First-principles data

According to PBEsol, AuIn2Sn2Sb in P2/m (1 + 1 superlattice) has a volume of 27.1 Å3/atom. According to PET-MAD-S 1.6 (machine-learned potential), Pb$_{3}$SeSI$_{2}$ in Cm (m/n superlattice, m = 1, n = 1) has a volume of 36.8 Å3/atom. According to PBEsol, Sc$_{2}$AsS in R$\bar{3}$m has a volume of 18.4 Å3/atom. According to WC, PdPtFe$_{2}$Si$_{2}$ in P4mm has a volume of 12.9 Å3/atom. At the LDA level, Y$_{3}$PAs$_{2}$ in I4/mmm shows a volume of 22.5 Å3/atom. At the HSE06 level, Ni$_{2}$TiSc$_{3}$ in P4/mmm shows a volume of 17.3 Å3/atom. At the r2SCAN level, IrAgCo$_{6}$Ta$_{2}$Nb$_{2}$ in R3m (m/n superlattice, m = 1, n = 1) shows a volume of 13.5 Å3/atom. At the PET-OMat-S (machine-learned potential) level, Cu3Au-type Cu$_{3}$Pt shows a volume of 12.8 Å3/atom. According to PBEsol, NbTaTi$_{2}$C$_{3}$ in Cm (m/n superlattice, m = 1, n = 1) has a volume of 11.7 Å3/atom. At the PBEsol level, NbRu2Zn in P4/mmm shows a volume of 14.3 Å3/atom. At the SCAN level, PdPtTe2 in P-3m1 (1 + 1 superlattice) shows a volume of 21.2 Å3/atom. According to LDA, TlSb2 in P6/mmm has a volume of 27.4 Å3/atom.